Computed values

r2SCAN meta-GGA gives La₂ZrV₂N₆ in I4/mmm, tetragonal a density of 6.64 g/cm³, an energy above competing phases of 70 meV/atom, a cohesive energy of 6.19 eV/atom and a states at Fermi level of 0.36 per eV per atom.
r2SCAN+rVV10 gives Rh₃GaAs₂ in P2₁/m, monoclinic a calculated band gap of 0.00 eV.